V2TaNbO8 (No. 115), 2/2 superlattice | DFT-PBEsol | magnetic moment 0.31 μB/atom
MnFeW2Si4 (Pmm2), 1 + 1 superlattice | DFT-PBEsol | magnetic moment 0.21 μB/atom
Ta4MoWCo2 (No. 123), 1/1 superlattice | DFT (LDA) | magnetic moment 0.21 μB/atom
rhombohedral BiFeO3 (R3c) | DFT-r2SCAN (remark: not the ground state) | magnetic moment 1.00 μB/atom [experiment: BiFeO3 (perovskite): saturation moment per atom 0.01 μB (in a saturating field, 5 K, weak ferromagnetism of canted antiferromagnet, epitaxial film, SQUID magnetometry)]
NiVPt (No. 123), 2/2 superlattice | DFT-PBEsol | magnetic moment 0.22 μB/atom
cobalt(II) iodide, free-standing 2D crystal, bilayer, 180° twist, I on top of I | DFT-HSE06 | magnetic moment 0.33 μB/atom
MnFeCoNi (No. 47), 2/2 superlattice | WC | magnetic moment 1.87 μB/atom [experiment: MnFeCoNi (fcc, Fm-3m): saturation moment per atom 0.19 μB (as-cast, not at 0 K)]
As2FeGaO6 (No. 160) | DFT (LDA) (remark: not the ground state) | magnetic moment 0.50 μB/atom